Crystal; Theory; Remark; Log10 of the backward rate constant in s⁻¹ (300 °C, per site at unit coverages)
AlI₂* → AlI* + I* on Mo(321); harmonic transition-state theory on rev-vdW-DF2; "this method missed its lab check on barriers; no saddle, as the path falls straight to the products"; -2.4